Calculated properties

## zinc-blende BP (F-43m), C on B's site, neutral, 1 unpaired electron, 1e20 defects/cm³
HSE06 (partly with r2SCAN force constants) + T-matrix and Boltzmann transport results
remark: the same calculation in r2SCAN missed its lab check; leaves out scattering by the defect's spin or reorientation; from a small supercell, whose images affect the defect strongly
κ_lat at 300 K with the defects modeled as pure mass disorder: 535 W/(m·K)
lattice thermal conductivity κ_L at 300 K including only the force-constant perturbation of the defect: 456 W/(m·K)

## 3C-SiC, zinc-on-carbon substitution (Zn_C), charge +4, Zn relaxed off the site, like an interstitial beside a vacancy, no free-carrier scattering, 1e20 defects/cm³
HSE06 (partly with r2SCAN force constants) + T-matrix and Boltzmann transport results
remark: the same calculation in r2SCAN missed its lab check on dopants that give free carriers; may not be converged in the phonon mesh; from a small supercell, whose images affect the defect strongly
κ_lat at 300 K with the defects modeled as pure mass disorder: 261 W/(m·K)

## baddeleyite-type HfO₂, carbon-on-oxygen substitution (C_O), threefold O site, charge +4, C relaxed off the site, like an interstitial beside a vacancy, no free-carrier scattering, 1e20 defects/cm³, averaged over directions
HSE06 (partly with r2SCAN force constants) + T-matrix and Boltzmann transport results
remark: the same calculation in r2SCAN missed its lab check on dopants that give free carriers; the defect's scattering is probably a little low; the host's anharmonic force constants fit less well than usual
lattice thermal conductivity κ_L at 300 K including only the force-constant perturbation of the defect: 8.94 W/(m·K)

## wurtzite ZnO (P63mc), Ca on Zn's site, neutral, averaged over directions
r2SCAN + T-matrix and Boltzmann transport results
remark: this method missed its lab check
lattice thermal conductivity at 300 K for a defect concentration of 1 × 10¹⁷ cm⁻³: 48.1 W/(m·K)
lattice thermal conductivity (LTC) with 1 × 10^18 defects/cm^3 at T = 300 K: 47.9 W/(m·K)
κ_ph (T = 300 K, n_def = 1 × 10¹⁹ cm⁻³): 46.2 W/(m·K)
lattice thermal conductivity (LTC) with 1 × 10^20 defects/cm^3 at T = 300 K: 37.7 W/(m·K)
κ_lat(300 K) at a defect concentration of 1×10²¹ cm⁻³: 19.3 W/(m·K)

## AlN, sodium-on-aluminum substitution (Na_Al), charge -2, no free-carrier scattering, averaged over directions
r2SCAN + T-matrix and Boltzmann transport results
remark: this method missed its lab check on dopants that give free carriers; the defect's scattering is probably a little low
lattice thermal conductivity at 300 K for a defect concentration of 1 × 10¹⁷ cm⁻³: 344 W/(m·K)
lattice thermal conductivity (LTC) with 1 × 10^18 defects/cm^3 at T = 300 K: 339 W/(m·K)
κ_ph (T = 300 K, n_def = 1 × 10¹⁹ cm⁻³): 299 W/(m·K)
lattice thermal conductivity (LTC) with 1 × 10^20 defects/cm^3 at T = 300 K: 177 W/(m·K)
κ_lat(300 K) at a defect concentration of 1×10²¹ cm⁻³: 67.0 W/(m·K)

## zinc-blende GaAs (F-43m), Pb on Ga's site, charge +1, no free-carrier scattering
PBEsol (partly with r2SCAN force constants) + T-matrix and Boltzmann transport results
remark: the same calculation in r2SCAN missed its lab check on dopants that give free carriers; the defect's scattering is probably a little low; from a small supercell, whose images affect the defect strongly
lattice thermal conductivity at 300 K for a defect concentration of 1 × 10¹⁷ cm⁻³: 35.8 W/(m·K)
lattice thermal conductivity (LTC) with 1 × 10^18 defects/cm^3 at T = 300 K: 35.1 W/(m·K)
κ_ph (T = 300 K, n_def = 1 × 10¹⁹ cm⁻³): 30.9 W/(m·K)
lattice thermal conductivity (LTC) with 1 × 10^20 defects/cm^3 at T = 300 K: 20.8 W/(m·K)
κ_lat(300 K) at a defect concentration of 1×10²¹ cm⁻³: 9.18 W/(m·K)

## wurtzite BeO (P6₃mc), gallium-on-beryllium substitution (Ga_Be), charge +1, no free-carrier scattering, 1e20 defects/cm³, averaged over directions
HSE06 (partly with r2SCAN force constants) + T-matrix and Boltzmann transport results
remark: the same calculation in r2SCAN missed its lab check on dopants that give free carriers; the defect's scattering is probably a little low
phonon thermal conductivity at 300 K with mean free paths limited to 20 nm by boundary scattering: 46.2 W/(m·K)
phonon thermal conductivity at 300 K with mean free paths limited to 100 nm by boundary scattering: 100 W/(m·K)
phonon thermal conductivity at 300 K with mean free paths limited to 1000 nm by boundary scattering: 151 W/(m·K)

## monoclinic ZrO₂, indium-on-zirconium substitution (In_Zr), charge -1, no free-carrier scattering, 1e20 defects/cm³, averaged over directions
r2SCAN + T-matrix and Boltzmann transport results
remark: this method missed its lab check on dopants that give free carriers; the host's anharmonic force constants fit less well than usual
κ_lat at 300 K with the defects modeled as pure mass disorder: 10.7 W/(m·K)

## β-Si3N4 (P63/m), interstitial As, charge +2, 1 unpaired electron, no free-carrier scattering, 1e20 defects/cm³, averaged over directions
PBEsol (partly with r2SCAN force constants) + T-matrix and Boltzmann transport results
remark: the same calculation in r2SCAN missed its lab check on dopants that give free carriers; the defect's scattering is probably a little low; leaves out scattering by the defect's spin or reorientation; this method makes the pure crystal's conductivity far too high; rough, as an atom is too loosely held to be harmonic
phonon thermal conductivity at 300 K with mean free paths limited to 20 nm by boundary scattering: 19.4 W/(m·K)
phonon thermal conductivity at 300 K with mean free paths limited to 100 nm by boundary scattering: 41.7 W/(m·K)
phonon thermal conductivity at 300 K with mean free paths limited to 1000 nm by boundary scattering: 73.1 W/(m·K)

## α-Al2O3 (R-3c), Sb on Al's site, charge +2, no free-carrier scattering, averaged over directions
PBEsol (partly with r2SCAN force constants) + T-matrix and Boltzmann transport results
remark: the same calculation in r2SCAN missed its lab check on dopants that give free carriers; the defect's scattering is probably a little low
lattice thermal conductivity at 300 K for a defect concentration of 1 × 10¹⁷ cm⁻³: 36.4 W/(m·K)
lattice thermal conductivity (LTC) with 1 × 10^18 defects/cm^3 at T = 300 K: 36.3 W/(m·K)
κ_ph (T = 300 K, n_def = 1 × 10¹⁹ cm⁻³): 34.7 W/(m·K)
lattice thermal conductivity (LTC) with 1 × 10^20 defects/cm^3 at T = 300 K: 26.7 W/(m·K)
κ_lat(300 K) at a defect concentration of 1×10²¹ cm⁻³: 13.1 W/(m·K)

## MgO, nickel-on-magnesium substitution (Ni_Mg), neutral, 2 unpaired electrons
r2SCAN + T-matrix and Boltzmann transport results
remark: this method missed its lab check; leaves out scattering by the defect's spin or reorientation
lattice thermal conductivity at 300 K for a defect concentration of 1 × 10¹⁷ cm⁻³: 53.8 W/(m·K)
lattice thermal conductivity (LTC) with 1 × 10^18 defects/cm^3 at T = 300 K: 53.6 W/(m·K)
κ_ph (T = 300 K, n_def = 1 × 10¹⁹ cm⁻³): 52.6 W/(m·K)
lattice thermal conductivity (LTC) with 1 × 10^20 defects/cm^3 at T = 300 K: 45.9 W/(m·K)
κ_lat(300 K) at a defect concentration of 1×10²¹ cm⁻³: 29.0 W/(m·K)

## GaP, arsenic-on-gallium substitution (As_Ga), neutral, 1e20 defects/cm³
r2SCAN + T-matrix and Boltzmann transport results
remark: this method missed its lab check
κ_lat at 300 K with the defects modeled as pure mass disorder: 103 W/(m·K)
lattice thermal conductivity κ_L at 300 K including only the force-constant perturbation of the defect: 27.7 W/(m·K)

## ZnInGaO₄ (R3m), aluminum-on-zinc substitution (Al_Zn), ordered model, charge +1, no free-carrier scattering, 1e20 defects/cm³
r2SCAN + T-matrix and Boltzmann transport results
remark: this method missed its lab check on dopants that give free carriers; the defect's scattering is probably a little low; the real, disordered material conducts heat much less well
lattice thermal conductivity perpendicular to the c axis at 300 K: 24.5 W/(m·K)
lattice thermal conductivity along the c axis at 300 K: 18.6 W/(m·K)

## BN (F-43m), arsenic-on-boron substitution (As_B), charge +2, no free-carrier scattering, 1e20 defects/cm³
HSE06 (partly with r2SCAN force constants) + T-matrix and Boltzmann transport results
remark: the same calculation in r2SCAN missed its lab check on dopants that give free carriers; from a small supercell, whose images affect the defect strongly
κ_lat at 300 K with the defects modeled as pure mass disorder: 376 W/(m·K)

## ZnSe, beryllium-on-zinc substitution (Be_Zn), neutral
PBEsol (partly with r2SCAN force constants) + T-matrix and Boltzmann transport results
remark: the same calculation in r2SCAN missed its lab check; a lower structure may have been missed; this charge state may not be the stable one
lattice thermal conductivity at 300 K for a defect concentration of 1 × 10¹⁷ cm⁻³: 18.2 W/(m·K)
lattice thermal conductivity (LTC) with 1 × 10^18 defects/cm^3 at T = 300 K: 18.1 W/(m·K)
κ_ph (T = 300 K, n_def = 1 × 10¹⁹ cm⁻³): 17.8 W/(m·K)
lattice thermal conductivity (LTC) with 1 × 10^20 defects/cm^3 at T = 300 K: 15.8 W/(m·K)
κ_lat(300 K) at a defect concentration of 1×10²¹ cm⁻³: 9.66 W/(m·K)

## zinc-blende Ge₀.₅Si₀.₅, lithium in an interstitial position (Liᵢ), ordered model, charge +1, no free-carrier scattering, 1e20 defects/cm³
HSE06 (partly with r2SCAN force constants) + T-matrix and Boltzmann transport results
remark: the same calculation in r2SCAN missed its lab check on dopants that give free carriers; the real, disordered material conducts heat much less well
phonon thermal conductivity at 300 K including only the defect's force-constant perturbation and not its mass: 110 W/(m·K)

## rutile SnO2 (P42/mnm), W on Sn's site, charge +2, no free-carrier scattering, 1e20 defects/cm³, averaged over directions
PBEsol (partly with r2SCAN force constants) + T-matrix and Boltzmann transport results
remark: the same calculation in r2SCAN missed its lab check on dopants that give free carriers; the change in the bonds probably reaches beyond the atoms calculated
κ_lat at 300 K with the defects modeled as pure mass disorder: 34.6 W/(m·K)

## C (Fd-3m)
r2SCAN + Boltzmann transport (3- and 4-phonon scattering) results
remark: only informally compared with measurements
κ_ph at 300 K for monoisotopic material: 3310 W/(m·K)

## bixbyite In₂O₃ (Ia-3), selenium-on-oxygen substitution (Se_O), neutral
HSE06 (partly with r2SCAN force constants) + T-matrix and Boltzmann transport results
remark: the same calculation in r2SCAN missed its lab check
lattice thermal conductivity at 300 K for a defect concentration of 1 × 10¹⁷ cm⁻³: 12.8 W/(m·K)
lattice thermal conductivity (LTC) with 1 × 10^18 defects/cm^3 at T = 300 K: 12.7 W/(m·K)
κ_ph (T = 300 K, n_def = 1 × 10¹⁹ cm⁻³): 12.4 W/(m·K)
lattice thermal conductivity (LTC) with 1 × 10^20 defects/cm^3 at T = 300 K: 10.3 W/(m·K)
κ_lat(300 K) at a defect concentration of 1×10²¹ cm⁻³: 6.22 W/(m·K)

## GaN, titanium-on-gallium substitution (Ti_Ga), charge +1, no free-carrier scattering, 1e20 defects/cm³, averaged over directions
PBEsol (partly with r2SCAN force constants) + T-matrix and Boltzmann transport results
remark: the same calculation in r2SCAN missed its lab check on dopants that give free carriers; from a small supercell, whose images affect the defect strongly
κ_lat at 300 K with the defects modeled as pure mass disorder: 192 W/(m·K)

## InP, copper-on-indium substitution (Cu_In), charge -2, no free-carrier scattering, 1e20 defects/cm³
PBEsol (partly with r2SCAN force constants) + T-matrix and Boltzmann transport results
remark: the same calculation in r2SCAN missed its lab check on dopants that give free carriers; the change in the bonds probably reaches beyond the atoms calculated
κ_lat at 300 K with the defects modeled as pure mass disorder: 36.3 W/(m·K)

## zinc-blende AlP (F-43m), Y on Al's site, neutral, 1e20 defects/cm³
r2SCAN + T-matrix and Boltzmann transport results
remark: this method missed its lab check
κ_lat at 300 K with the defects modeled as pure mass disorder: 54.5 W/(m·K)
lattice thermal conductivity κ_L at 300 K including only the force-constant perturbation of the defect: 51.6 W/(m·K)

## Ge, substitutional beryllium atom (Be_Ge), charge -2, no free-carrier scattering
r2SCAN + T-matrix and Boltzmann transport results
remark: this method missed its lab check on dopants that give free carriers
lattice thermal conductivity at 300 K for a defect concentration of 1 × 10¹⁷ cm⁻³: 60.4 W/(m·K)
lattice thermal conductivity (LTC) with 1 × 10^18 defects/cm^3 at T = 300 K: 60.2 W/(m·K)
κ_ph (T = 300 K, n_def = 1 × 10¹⁹ cm⁻³): 58.3 W/(m·K)
lattice thermal conductivity (LTC) with 1 × 10^20 defects/cm^3 at T = 300 K: 47.0 W/(m·K)
κ_lat(300 K) at a defect concentration of 1×10²¹ cm⁻³: 23.5 W/(m·K)

## Si, substitutional manganese atom (Mn_Si), neutral, 3 unpaired electrons, 1e20 defects/cm³
r2SCAN + T-matrix and Boltzmann transport results
remark: this method missed its lab check; leaves out scattering by the defect's spin or reorientation; rough, as its electronic state depends on the k-points; sensitive to a small gap between the defect's levels
phonon thermal conductivity at 300 K with mean free paths limited to 20 nm by boundary scattering: 12.0 W/(m·K)
phonon thermal conductivity at 300 K with mean free paths limited to 100 nm by boundary scattering: 20.5 W/(m·K)
phonon thermal conductivity at 300 K with mean free paths limited to 1000 nm by boundary scattering: 26.7 W/(m·K)

## AlSb, copper-on-aluminum substitution (Cu_Al), charge -2, no free-carrier scattering, 1e20 defects/cm³
r2SCAN + T-matrix and Boltzmann transport results
remark: this method missed its lab check on dopants that give free carriers; the defect's scattering is probably a little low
lattice thermal conductivity κ_L at 300 K including only the force-constant perturbation of the defect: 44.5 W/(m·K)

## AlAs, tantalum-on-aluminum substitution (Ta_Al), neutral, 2 unpaired electrons
HSE06 (partly with r2SCAN force constants) + T-matrix and Boltzmann transport results
remark: the same calculation in r2SCAN missed its lab check; leaves out scattering by the defect's spin or reorientation
lattice thermal conductivity at 300 K for a defect concentration of 1 × 10¹⁷ cm⁻³: 99.3 W/(m·K)
lattice thermal conductivity (LTC) with 1 × 10^18 defects/cm^3 at T = 300 K: 93.4 W/(m·K)
κ_ph (T = 300 K, n_def = 1 × 10¹⁹ cm⁻³): 68.9 W/(m·K)
lattice thermal conductivity (LTC) with 1 × 10^20 defects/cm^3 at T = 300 K: 30.5 W/(m·K)
κ_lat(300 K) at a defect concentration of 1×10²¹ cm⁻³: 9.79 W/(m·K)

## InN, arsenic-on-indium substitution (As_In), charge +2, no free-carrier scattering, 1e20 defects/cm³, averaged over directions
r2SCAN + T-matrix and Boltzmann transport results
remark: this method missed its lab check on dopants that give free carriers; the defect's scattering is probably a little low
phonon thermal conductivity at 300 K with mean free paths limited to 20 nm by boundary scattering: 9.49 W/(m·K)
phonon thermal conductivity at 300 K with mean free paths limited to 100 nm by boundary scattering: 20.5 W/(m·K)
phonon thermal conductivity at 300 K with mean free paths limited to 1000 nm by boundary scattering: 39.3 W/(m·K)

## alpha-Ga₂O₃, carbon-on-gallium substitution (C_Ga), charge +1, C relaxed off the site, no free-carrier scattering, averaged over directions
HSE06 (partly with r2SCAN force constants) + T-matrix and Boltzmann transport results
remark: the same calculation in r2SCAN missed its lab check on dopants that give free carriers; the defect's scattering is probably a little low
lattice thermal conductivity at 300 K for a defect concentration of 1 × 10¹⁷ cm⁻³: 14.7 W/(m·K)
lattice thermal conductivity (LTC) with 1 × 10^18 defects/cm^3 at T = 300 K: 14.6 W/(m·K)
κ_ph (T = 300 K, n_def = 1 × 10¹⁹ cm⁻³): 14.3 W/(m·K)
lattice thermal conductivity (LTC) with 1 × 10^20 defects/cm^3 at T = 300 K: 11.9 W/(m·K)
κ_lat(300 K) at a defect concentration of 1×10²¹ cm⁻³: 6.35 W/(m·K)